Computed values

| crystal | space group | case | functional | specific surface energy [J m-2] |
|---|---|---|---|---|
| Cs2CaCl4 | Pbam, no. 55 | (101) surface plane | r2SCAN | 0.19 |
| RuIr2Ga4Sn | P-4n2, no. 118 | (102) surface plane | r2SCAN | 1.55 |
| RbBiO2 | C2/c, no. 15 | (010) surface plane | r2SCAN | 0.18 |
| La3Mg3Ni2Ga | P-62m, no. 189 | (0001) surface plane, no spin | PBEsol | 1.00 |